First-principles data

Q: What does r2SCAN+rVV10 with HSE06 band edges give for the tetragonal CuBSe2(110)/cubic SrO(100) heterojunction?
A: The barrier height for holes going from CuBSe2 to SrO is -0.183 eV and the barrier height for electrons going from SrO to CuBSe2 is -2.61 eV.

Task: estimate the r2SCAN with HSE06 band edges result for amorphous HfO2 with a Zr3Bi overlayer (remark: a learned potential made the glass; doubtful).
Answer: E_F − E_v at the interface 4.30 eV

Q: What does r2SCAN give for the Li/SiGe(110) metal-semiconductor junction?
A: The specific interface energy γ_i is -1.24 J m⁻².

Q: What does r2SCAN+rVV10 with HSE06 band edges give for a PbI2/CdI2 van der Waals heterostructure?
A: The barrier height for electrons going from CdI2 to PbI2 is -0.699 eV.

Q: What does r2SCAN+rVV10 give for the interface between NiAl(110) and KCl(001)?
A: The interfacial distance is 3.68 Å.

Task: estimate the r2SCAN+rVV10 with HSE06 band edges result for the cubic SiGe(110)/half-Heusler YNiSb(110) heterojunction.
Answer: barrier height for holes going from SiGe to YNiSb 0.0561 eV and barrier height for electrons going from YNiSb to SiGe 0.664 eV

Q: What does r2SCAN+rVV10 with HSE06 band edges give for the monoclinic Ta2O5(111)/rhombohedral BaSiF6(10-10) heterojunction?
A: The barrier height for holes going from Ta2O5 to BaSiF6 is 2.85 eV and the barrier height for electrons going from BaSiF6 to Ta2O5 is -2.78 eV.

Q: What does r2SCAN+rVV10 give for a monoclinic SrGa4O7(110)/cubic BaO(100) stack?
A: The interface separation energy is 1.47 J m⁻², the d_min (film–substrate) is 1.83 Å and the interface dipole barrier is 1.62 eV.

Task: estimate the r2SCAN+rVV10 result for a cubic MgS(100)/SiO2(100) (I-42d) stack.
Answer: d_min (film–substrate) 1.90 Å

Q: What does HSE06 with spin–orbit coupling give for MgSe0.625Te0.375/Zn0.0625Cd0.9375Se, pseudomorphic on GaSb(001)?
A: The barrier height for electrons going from MgSe0.625Te0.375 to Zn0.0625Cd0.9375Se is -1.33 eV, the barrier height for holes going from MgSe0.625Te0.375 to Zn0.0625Cd0.9375Se is -0.0892 eV, the calculated energy gap of MgSe0.625Te0.375 is 2.82 eV and the calculated energy gap of Zn0.0625Cd0.9375Se is 1.40 eV.

Task: estimate the r2SCAN+rVV10 result for a hexagonal GaN(11-20)/orthorhombic AlGaN2(100) [wurtzite (11-20)] stack, fit 3.
Answer: interface separation energy 4.93 J m⁻², d_min (film–substrate) 1.88 Å and interface dipole barrier 0.331 eV

Q: What does r2SCAN+rVV10 give for a bcc W(100)/tetragonal Sr4P2O(001) stack?
A: The d_min (film–substrate) is 2.58 Å and the interface dipole barrier is 2.87 eV.

Q: What does HSE06 with r2SCAN's spin-orbit shift give for a PtSeTe/BiClTe van der Waals heterostructure?
A: The calculated energy gap of BiClTe is 1.54 eV and the calculated energy gap of PtSeTe is 1.13 eV.

Task: estimate the r2SCAN+rVV10 result for a hexagonal Ti2AlC(0001)/cubic V3Si(111) stack.
Answer: interface separation energy 3.79 J m⁻², d_min (film–substrate) 2.41 Å and Φ(Ti2AlC) − Φ(V3Si) 0.492 eV

Q: What does r2SCAN+rVV10 give for a scheelite CaWO4(001)/tetragonal ZrO2(100) stack, fit 2?
A: The interface separation energy is 0.977 J m⁻², the d_min (film–substrate) is 2.24 Å and the interface dipole barrier is 0.434 eV.

Q: What does r2SCAN+rVV10 with HSE06 band edges give for a cubic LaTe(100) contact on tetragonal Cu2ZnGeS4(001) (remark: this method failed a lab check: a barrier's change between two metals on one substrate)?
A: The E_c − E_F at the interface is 0.710 eV and the E_F − E_v at the interface is 0.952 eV.

Task: estimate the r2SCAN+rVV10 with HSE06 band edges result for a B2 TbMg(100) contact on tetragonal WO3(001) (remark: this method failed a lab check: a barrier's change between two metals on one substrate; 4f levels left out).
Answer: E_c − E_F at the interface -0.978 eV and E_F − E_v at the interface 2.64 eV

Task: estimate the r2SCAN+rVV10 result for a bcc V(100)/monoclinic As2Se3(010) stack, fit 2 (remark: this method failed a lab check: work of separation).
Answer: interface separation energy 4.11 J m⁻²

Task: estimate the r2SCAN with hybrid band edges result for amorphous Ta0.7La0.3O2.2 on 4H-SiC (remark: a learned potential made the glass).
Answer: valence-edge offset (barrier for holes) 2.09 eV

Q: What does r2SCAN+rVV10 give for a tetragonal Ta2Ni(110)/NaTl-type LiGa(111) stack?
A: The interface separation energy is 3.22 J m⁻², the d_min (film–substrate) is 2.63 Å and the Φ(Ta2Ni) − Φ(LiGa) is 0.812 eV.

Task: estimate the r2SCAN+rVV10 result for a monoclinic V2O5(001)/SiC(111)B (F-43m) stack.
Answer: d_min (film–substrate) 1.39 Å

Task: estimate the r2SCAN+rVV10 result for a CsCl-type TbZn(111)/fcc Cu(111) stack.
Answer: interface separation energy 2.90 J m⁻², d_min (film–substrate) 2.45 Å and Φ(TbZn) − Φ(Cu) -1.12 eV

Q: What does r2SCAN+rVV10 give for Pm-3m CsPbBr3(110) on F-43m InP(110)?
A: The interface separation energy is 0.503 J m⁻², the d_min (film–substrate) is 2.75 Å and the interface dipole barrier is -0.170 eV.

Task: estimate the r2SCAN+rVV10 result for a D03 Fe3Si(110)/cubic CoCr2O4(110) stack (remark: this method failed a lab check: work of separation).
Answer: interface separation energy 1.68 J m⁻²

Task: estimate the r2SCAN+rVV10 result for an orthorhombic ZrGe2(010)/cubic TiC(100) stack.
Answer: interface separation energy 2.46 J m⁻², d_min (film–substrate) 1.99 Å and Φ(ZrGe2) − Φ(TiC) -0.988 eV

Task: estimate the r2SCAN+rVV10 result for an orthorhombic Ni2Ge(001)/rhombohedral MgAl2Se4(0001) stack (remark: this method failed a lab check: work of separation).
Answer: interface separation energy 0.712 J m⁻²

Q: What does r2SCAN+rVV10 give for a fcc Pb(110)/cubic CoO(100) stack (remark: this method failed a lab check: work of separation)?
A: The interface separation energy is 0.684 J m⁻².

Q: What does HSE06 with spin–orbit coupling give for In0.8125Al0.1875P/In0.6875Al0.3125As, pseudomorphic on InP(110)?
A: The barrier height for electrons going from In0.8125Al0.1875P to In0.6875Al0.3125As is -0.165 eV, the barrier height for holes going from In0.8125Al0.1875P to In0.6875Al0.3125As is -0.425 eV, the calculated energy gap of In0.8125Al0.1875P is 1.61 eV and the calculated energy gap of In0.6875Al0.3125As is 1.02 eV.

Q: What does r2SCAN+rVV10 with HSE06 band edges give for the ilmenite-type CaSnO3(0001)/perovskite YScO3(110) heterojunction?
A: The barrier height for holes going from CaSnO3 to YScO3 is -0.693 eV and the barrier height for electrons going from YScO3 to CaSnO3 is -2.19 eV.

Q: What does r2SCAN+rVV10 give for a half-Heusler LiZnP(110)/hexagonal WSe2(0001) stack?
A: The interface separation energy is 0.323 J m⁻², the d_min (film–substrate) is 2.84 Å and the interface dipole barrier is -0.00635 eV.

Q: What does r2SCAN+rVV10 with HSE06 band edges give for the antifluorite Mg2Si(110)/orthorhombic CaCl2(110) heterojunction?
A: The barrier height for holes going from Mg2Si to CaCl2 is 4.47 eV and the barrier height for electrons going from CaCl2 to Mg2Si is -2.04 eV.

Task: estimate the r2SCAN+rVV10 with HSE06 band edges result for the rhombohedral BaSnF6(01-12)/cubic CaO(100) heterojunction, fit 2.
Answer: barrier height for holes going from BaSnF6 to CaO -4.89 eV and barrier height for electrons going from CaO to BaSnF6 -2.45 eV